First-principles data

bare, unpassivated (0001) surface of the α polymorph of Al2O3, surface Al atom (bonded to 3 O, and to Cl of the adsorbate; 0.5 Å above the adsorbate-free surface's top heavy atom) beside the adsorbed product of the step SiMe3Cl → SiMe3* + Cl*, surface concentration Γ = 0.73 nm⁻² | r2SCAN ΔSCF on r2SCAN+rVV10 geometries (remark: its lab check passed, but had no case like this; its calibration, in a metal, may not carry over; the product may have lower forms) | Al 2p3/2 core-electron binding energy (CEBE) from the adsorbate-free substrate's vacuum level on a scale anchored to one measured line 77.90 eV